F4 Tl2 Zn1 in I4/mmm | GGA-PBEsol | lowest optical phonon at the zone centre (negative if imaginary): 34.17 cm⁻¹ | mean electronic relative permittivity: 3.660 | long-wavelength refractive index (mean over directions): 1.913 | birefringence (extraordinary less ordinary index): -0.005
Nb1 Sn1 Ti2 in P4/mmm | SOGGA11 | lowest optical phonon at the zone centre (negative if imaginary): 129.4 cm⁻¹
Au1 Ge1 Sb1 in P3m1 | GGA-PBEsol | lowest optical phonon at the zone centre (negative if imaginary): 100.2 cm⁻¹
B1 S1 Ta1 in R-3m | r2SCAN+D3(BJ) | lowest optical phonon at the zone centre (negative if imaginary): 110.5 cm⁻¹
Ca2 H2 Se1 in I4/mmm | LDA | lowest optical phonon at the zone centre (negative if imaginary): 134.1 cm⁻¹
C1 N1 V1 W3 in Imm2, +3% equibiaxial strain in (010), other strain components zero | r²SCAN | lowest optical phonon at the zone centre (negative if imaginary): 80.65 cm⁻¹
Ga2 Te5 in I4/m, under uniaxial strain of +1.5% in the [100] direction | HSE12 | lowest optical phonon at the zone centre (negative if imaginary): 65.30 cm⁻¹
In1 Pd1 Pt1 in C2/m, under +3.6% shear between [010] and [001] | GGA-PBEsol | lowest optical phonon at the zone centre (negative if imaginary): 73.59 cm⁻¹
As1 Ru1 S1 in P21/c, lattice fixed to that of RuAsSe | GGA-PBEsol | lowest optical phonon at the zone centre (negative if imaginary): 129.8 cm⁻¹
Ge1 O4 Ti1 in Cmmm, under uniaxial strain of -0.75% in the [001] direction | GGA-PBEsol | lowest optical phonon at the zone centre (negative if imaginary): 123.7 cm⁻¹ | mean lattice thermal conductivity at 300 K: 20.49 W/(m K) | mean lattice thermal conductivity at 300 K with a single isotope of each element: 20.86 W/(m K)
Al4 B1 Ga1 N6 in Cm | GGA-PBEsol | lowest optical phonon at the zone centre (negative if imaginary): -209.3 cm⁻¹ | mean electronic relative permittivity: 4.943 | long-wavelength refractive index (mean over directions): 2.223
ordered Mg0.5Zn0.5SnSe2 in P-42m | GGA-PBEsol | lowest optical phonon at the zone centre (negative if imaginary): 36.58 cm⁻¹
Ag1 Cu1 Sb1 in F-43m, (001) in-plane biaxial strain of -3% | BEEF-vdW | lowest optical phonon at the zone centre (negative if imaginary): 85.27 cm⁻¹
MAX-phase Mo2GaC, under uniaxial strain of -1% in the [1-100] direction | HSE | lowest optical phonon at the zone centre (negative if imaginary): 80.45 cm⁻¹
ZrNi2Si2 in I4/mmm, +2.4% biaxial strain in the (001) plane | GGA-PBEsol | lowest optical phonon at the zone centre (negative if imaginary): 156.2 cm⁻¹
Ir1 P1 Se1 in P213 | LDA | lowest optical phonon at the zone centre (negative if imaginary): 129.2 cm⁻¹ | mean electronic relative permittivity: 15.87 | long-wavelength refractive index (mean over directions): 3.984 | birefringence (extraordinary less ordinary index): 0.000
Cs1 F6 Rb1 S1 in P3m1 | HSE | lowest optical phonon at the zone centre (negative if imaginary): -32.56 cm⁻¹
Li1 Na1 Se1 in P42/mmc | GGA-PBEsol | lowest optical phonon at the zone centre (negative if imaginary): 76.76 cm⁻¹ | mean electronic relative permittivity: 4.139 | long-wavelength refractive index (mean over directions): 2.034 | birefringence (extraordinary less ordinary index): 0.000
Mo1 Ni1 Ta2 in P4/mmm | vdW-DF3-opt1 | lowest optical phonon at the zone centre (negative if imaginary): 94.58 cm⁻¹
ordered MgIn1.5Al0.5O4 in R-3m | PET-OMAD-S (machine-learned potential) | lowest optical phonon at the zone centre (negative if imaginary): 84.52 cm⁻¹ | mean lattice thermal conductivity at 300 K: 15.90 W/(m K) | lattice thermal conductivity across the c axis at 300 K: 15.51 W/(m K) | lattice thermal conductivity along the c axis at 300 K: 16.68 W/(m K) | mean lattice thermal conductivity at 300 K with a single isotope of each element: 15.97 W/(m K)
C2H3AgClN in P21/m, at p = 6 GPa | HSE06+D3(BJ) | lowest optical phonon at the zone centre (negative if imaginary): 40.23 cm⁻¹
Ti4SeS in P-6m2 | GGA-PBEsol | lowest optical phonon at the zone centre (negative if imaginary): 108.0 cm⁻¹
B1 I3 in P63/m, at p = 2 GPa | PET-OMat-S+D3(BJ) (machine-learned potential) | lowest optical phonon at the zone centre (negative if imaginary): 33.33 cm⁻¹
Ba3 Lu4 O9 in R3, +2.4% equibiaxial strain in (10-10), other strain components zero | GGA-PBEsol | lowest optical phonon at the zone centre (negative if imaginary): 39.64 cm⁻¹ | mean electronic relative permittivity: 4.333 | long-wavelength refractive index (mean over directions): 2.082